PBEsol (partly with r²SCAN force constants) + T-matrix and Boltzmann transport run on zinc-blende carborundum, Ru replacing Si (RuSi), neutral charge state, defect density 1×10²⁰ cm⁻³ (remark: the same calculation in r2SCAN missed its lab check; from a small supercell, whose images affect the defect strongly) finished: mean phonon relaxation rate due to defect scattering at 2 THz = 0.92 ns⁻¹, mean phonon relaxation rate due to defect scattering at 3 THz = 14 ns⁻¹, mean phonon relaxation rate due to defect scattering at 4 THz = 530 ns⁻¹, mean phonon relaxation rate due to defect scattering at 6 THz = 63 ns⁻¹, mean phonon relaxation rate due to defect scattering at 8 THz = 78 ns⁻¹, mean phonon relaxation rate due to defect scattering at 12 THz = 84 ns⁻¹